With DFT-PBEsol, we obtain for Ga-site Tl in CaRh$_{2}$GaSi (P4/nmm) (1 in 6) (remark: doubtful: it relaxed to a cell whose proportions differ from the given one's by over 8%) a density of states within about 0.4 eV of the Fermi level of 0.384 states/eV per atom.

Calculations on Hf-site Zr (next to 6 N) in Hf$_{2}$VCN$_{2}$ (P3m1) (1 in 8) with hybrid DFT (HSE06) (remark: doubtful: it includes the strain energy of another functional's geometry) yield a substitution energy of -0.10 eV.

With DFT (r2SCAN), we obtain for neutral H at an interstitial site in RbKSn$_{2}$Bi$_{2}$ (P3m1) (24-atom cell) a largest shift of a host atom of 0.593 Å.

With rev-vdW-DF2, we obtain for a neutral Ge antisite on the Au site in CaAuZn$_{2}$Ge (I4mm) (25-atom cell) a density of states within about 0.4 eV of the Fermi level of 0.313 states/eV per atom.

Calculations on the (0001) surface of AlP3 (R-3m) (9.1 Å film) with HSE12 yield a calculated smallest direct gap of 1.346 eV.

With hybrid DFT (HSE06), we obtain for the (010) surface of AgGaO2 (Pna21) (14.2 Å film) a calculated band gap of 1.81 eV. In experiments on bulk AgGaO2 (β, cristobalite structure, Pna21), the band gap is 2.18 eV.

With DFT (r2SCAN), we obtain for Hf$_{3}$MnN(110) (Cmcm) (9.3 Å film) (remark: doubtful) a net moment of 0.29 μB per atom.

With AM05, we obtain for a neutral vacancy on the Ga sublattice (site 1 of 2) in InGa$_{2}$Al$_{3}$Sb$_{6}$ (Pm) (48-atom cell, from the pure elements) (remark: doubtful: it includes the strain energy of another functional's geometry) a defect formation energy of 2.13 eV.

Calculations on Pt$_{2}$CuZn(11$\bar{2}$0) (R$\bar{3}$m) (4.1 Å film) with r2SCAN+SOC (remark: doubtful: it includes the strain energy of another functional's geometry) yield a surface energy of 1.84 J/m².

With hybrid DFT (HSE06), we obtain for MgHgZn$_{4}$Te$_{6}$ (Cm) an energy of formation of -0.62 eV per atom.

With DFT-PBEsol, we obtain for WRh(110) (P4/mmm) (5.8 Å film) a surface energy of 3.51 J/m².

With DFT-PBEsol, we obtain for CsRbH$_{2}$Cl$_{4}$(100) (I422) (7.2 Å film) a surface energy of 0.10 J/m².

Calculations on β-BaV$_{2}$P$_{4}$O$_{14}$ with DFT (LDA) yield a largest spin moment on one atom of 1.806 μB.

With hybrid DFT (HSE06), we obtain for GdPdSb$_{2}$(100) (P4/nmm) (8.8 Å film) a density of states within about 0.2 eV of the Fermi level of 0.459 states/eV per atom, a spin polarisation near the Fermi level of 8.22 % and a largest spin moment on one atom of 7.153 μB.

Calculations on Co2Ni3Cu2 (I4mm) with PET-OMat-S (machine-learned potential) yield a volume of 11.1 Å³ per atom.

With DFT-PBEsol, we obtain for Hf-site Sn in HfTa$_{2}$N (P4/nmm) (1 in 8) a substitution energy of 5.24 eV.

With MACE-MPA-0 (machine-learned potential), we obtain for CaFeC (P4/nmm) a lowest optical phonon at the zone centre (negative if imaginary) of 110.1 cm⁻¹.

With DFT (r2SCAN), we obtain for a neutral vacancy on the Sc sublattice (site 4 of 4) in Sc$_{6}$CoAg$_{2}$ (Amm2) (27-atom cell, from the pure elements) a defect formation energy of 1.75 eV.

With DD-r2SCANH, we obtain for Ga-site Sn in TiIrZnGa (F$\bar{4}$3m) (1 in 8) a calculated gap between filled and empty levels of 0.000 eV.

With PBE0, we obtain for CsLi$_{3}$Ta$_{2}$Nb$_{2}$S$_{12}$ (C2/m) (remark: doubtful: it includes the strain energy of another functional's geometry) an energy of mixing from CsLi3Ta4S12 and CsLi3Nb4S12 in the Im-3 structure of -0.270 meV/atom.

With rVV10, we obtain for a free-standing 2D crystal of Ga$_{2}$TeSe (Pnma) (1 layer) a mean electron mass of 0.14 electron masses.

With vdW-DF2, we obtain for Na$_{7}$PbLi$_{8}$S$_{8}$ (C2/m) (close pair) (remark: doubtful: it includes the strain energy of another functional's geometry) an interaction energy of the pair (negative for attraction) of -1.118 eV.

Calculations on BaCaZnAs$_{2}$(110) (Cmc2$_{1}$) (16.7 Å film) with hybrid DFT (HSE06) yield an electron affinity of 1.67 eV.

Calculations on a (001) slab of CdHfF$_{6}$ (about 8 Å thick) with DFT-PBEsol yield an ionization potential of 9.88 eV.